Computed values

Formula & Space group & Theory & Largest longitudinal e [C/m²] & Largest longitudinal d [pC/N] & Largest shear d [pC/N] & Size of hydrostatic d [pC/N] & Largest longitudinal g [mV m/N] & Largest thickness coupling k2 [%] \\
\hline
HgCd$_2$Te$_3$ & Cc & r2SCAN+rVV10 and r2SCAN & 0.11 & 2.7 & 4.7 & 0.0 & 22.2 & 0.1 \\
RuSi$_4$P$_4$ & P1 & DFT (r2SCAN) & 0.24 & 1.4 & 2.3 & 1.1 & 9.0 & 0.2 \\
Sr$_3$Co$_2$O$_5$Cl$_2$ & Imm2 & r2SCAN+U and HSE06 & 1.06 & 8.5 & 14.1 & 2.4 & 41.1 & 3.7 \\
BaY$_6$Si$_3$B$_6$O$_{24}$F$_2$ & P3m1 & DFT (r2SCAN) & 0.60 & 3.5 & 6.5 & 1.9 & 38.8 & 1.9 \\
CuScTe$_2$ & R3m & r2SCAN+rVV10 and r2SCAN & 0.43 & 9.9 & 18.5 & 2.3 & 51.1 & 1.1 \\
CdZn$_4$Se$_5$ & P3m1 & DFT (r2SCAN) & 0.12 & 2.4 & 4.3 & 0.7 & 28.5 & 0.2 \\
Zn$_3$MnFe$_8$O$_{16}$ & P-4m2 & r2SCAN+U and HSE06 & 0.11 & 0.6 & 1.1 & 0.0 & 4.2 & 0.0 \\
Ag$_2$MnGeSe$_4$ & Pmn2$_1$ & r2SCAN+rVV10 and PBEsol+U & 0.28 & 6.8 & 12.7 & 0.3 & 64.5 & 0.9 \\